Calculated properties

| compound | space group | system | theory | remark | energy relative to the FM-initialized state [meV per Cr atom] |
|---|---|---|---|---|---|
| La3Cr2N6 | I4/mmm | spins alternating (100) planes | AM05 | doubtful: it includes the strain energy of another functional's geometry | -10.72 |
| CrNbO6Sr2 | C2/m | spin-unpolarized | DFT (PBEsol) | - | 844.4 |